Within r2SCAN meta-GGA, a (100)-oriented tetragonal UAsP surface (P4/nmm) (UAsP-terminated, with UAsP beneath) is found to have an outward relaxation of surface U atoms relative to the slab center of -0.20 angstrom, an outward relaxation of surface P atoms relative to the slab center of -0.06 angstrom and an outward relaxation of surface As atoms relative to the slab center of -0.14 angstrom.
A statistically disordered mixed crystal of Ta₂V₀.₇₅Fe₀.₂₅O₆ (P4₂/mnm) was studied in r2SCAN+U, where its mean separation between nearest-neighbor vanadium and oxygen atoms equals 2.12 angstrom and its mean separation between nearest-neighbor iron and oxygen atoms equals 2.14 angstrom.
Within r2SCAN meta-GGA, a neutral O vacancy in wolframite-type MgWO4 (P2/c) (site 4g at 0.28 0.39 0.06, O-rich) is found to have a ΔEf without atomic relaxation of 5.81 eV and a total moment difference (final − initial) of 0.0 μB.
a (001)-oriented monoclinic Ba₂Yb(BO₃)₂Cl surface (P2₁/m) (Ba-terminated, with Cl beneath, from the bulk band edges) was studied in r2SCAN meta-GGA, where its VBM depth below vacuum equals 4.54 eV.
zinc-blende BP was studied in r2SCAN meta-GGA, where its nearest-neighbour bond length d(B–P) equals 1.96 angstrom.
a (101)-oriented tetragonal Cu₂GaAlS₄ surface (I4̄) (S-terminated, with Ga, S and Al beneath, from the bulk band edges) was studied in r2SCAN meta-GGA, where its electron affinity χ equals 3.82 eV.
Within r2SCAN meta-GGA, a (211)-oriented cubic La₂C₃ surface (I4̄3d) (La-terminated, with La and C beneath) is found to have a work function φ of 2.63 eV.
a (001)-oriented triclinic NiVO₃ surface (P1̄) (Ni-terminated, with 3 O beneath) was studied in r2SCAN+U, where its outward relaxation of surface Ni atoms relative to the slab center equals -0.48 angstrom.
Within r2SCAN with HSE06 band edges, an oxygen-on-fluorine antisite defect (O_F) in monoclinic BaWTeO₅F₂ (P2₁/c) (4e (0.42, 0.03, 0.6), under optimal growth conditions for forming this defect) is found to have a ΔHf (EF = E_VBM + Eg/2) of 0.65 eV.
Within r2SCAN+rVV10 with HSE06 band edges, a phosphorus-for-sulfur substitution (P_S) in hexagonal MoS₂ (P6₃/mmc) (in the growth regime where the defect forms most readily) (remark: The perfect crystal gains by a distortion that a defect or a carrier set off in another calculation, so it is probably unstable at 0 K, and these numbers are for the undistorted form) is found to have a formation energy in the 0 charge state with the Fermi level at the valence band maximum of 1.59 eV and a formation energy in the -1 charge state with the Fermi level at the valence band maximum of 1.81 eV.
Within HSE06 hybrid DFT, the (010) surface of Ca3CuIrO6 (C2/c) (ending in Ca2O2 over Ca, from the bulk band edges) is found to have a VBM depth below vacuum of 3.84 eV.
A nitrogen-for-sulfur substitution (N_S) in olivine-type Ca₂SiS₄ (Wyckoff site 4c, atomic coordinates 0.05, 0.25, 0.72) was studied in r2SCAN with HSE06 band edges, where its emission FWHM at 300 K for electron capture in charge state 0 equals 0.55 eV.
The dilute limit of Al doping in orthorhombic MnB (Cmcm) was studied in r2SCAN meta-GGA (remark: it replaces Mn), where its solution energy at the solubility limit equals 0.57 eV and its solute misfit volume equals 1.2 Å³ per solute atom.
Within HSE06 hybrid DFT, a gallium-on-arsenic antisite defect paired with a magnesium-for-gallium substitution (Ga_As–Mg_Ga) in GaAs is found to have a binding energy of the complex for Fermi energy at the valence band edge (> 0 is attractive) of 0.71 eV, a binding energy of the complex for Fermi energy at mid-gap (> 0 is attractive) of 0.34 eV, a binding energy of the complex for Fermi energy at the conduction band edge (> 0 is attractive) of -0.92 eV and a binding energy of the complex for neutral pair from neutral constituents (> 0 is attractive) of 0.84 eV.
Within r2SCAN meta-GGA, a (130)-oriented orthorhombic BaZnO₂ surface (Cmcm) (Zn-terminated, with Ba beneath) is found to have an outward relaxation of surface Zn atoms relative to the slab center of -0.44 angstrom.
A fluorine-for-oxygen substitution (F_O) in norsethite BaMg(CO₃)₂ (R3̄c) (in the growth regime where the defect forms most readily) was studied in r2SCAN with HSE06 band edges, where its formation energy in the +1 charge state with the Fermi level at the valence band maximum equals -0.98 eV, its formation energy in the 0 charge state with the Fermi level at the valence band maximum equals 2.28 eV and its formation energy in the -1 charge state with the Fermi level at the valence band maximum equals 5.74 eV.